compound & space group & case & functional & result \\
\hline
Hf$_{4}$N$_{3}$ & C2/m & -2% (001) biaxial strain & DFT-HSE06 & V/N 13 Å3/atom \\
BaP2O4H4 & Ccce & -0.5% uniaxial strain along [001] & DD-r2SCANH & calculated lowest direct bandgap 8.565 eV \\